one CH4 molecule on free-standing monolayer 1H-MoS2 with a hole of one ring (three Mo and three S columns) | HSE06-D3(BJ) on r2SCAN+rVV10 geometries (remark: r2SCAN+rVV10 missed its lab check on the few such cases measured; the empty sheet may be in a higher spin state; one such state, which may not be the lowest) | energy of the chemisorbed state relative to the free gas molecule -0.85 eV